Calculated properties

Q: What does PBEsol on r2SCAN+rVV10 geometries give for an unsupported (111) nanosheet comprising 6 cationic layers of m-ZrO2 (P21/c) (bare slab, 2 Y_Zr + 1 V_O per 49 Å² cell, Y in the 2nd cation layer) (remark: not checked against measurements)?
A: The solution energy (taking up bixbyite Y2O3 and giving off monoclinic ZrO2) is 0.098 eV per Y and the change on doping in the vacuum-level step (face near the dopants minus far face) is -0.67 eV.

Q: What does LDA on r2SCAN+rVV10 geometries give for a polar o-phase (Pca21) Hf0.5Zr0.5O2 (001) film with 6 layers of metal ions and vacuum on both sides (polar axis c, Hf and Zr in alternate planes, 1×2 cell, with 2 × (OH⁻ added on the positive face and H⁺ added on the negative face), doped with 1 Y for Hf and 1 interstitial H per 53 Å² cell, dopants in the outermost cation layer at the polarization's positive face) (remark: not checked against measurements; includes a lasting rearrangement of the host)?
A: The solution energy (taking up bixbyite Y2O3 and H2O and giving off monoclinic HfO2) is -1.390 eV per Y.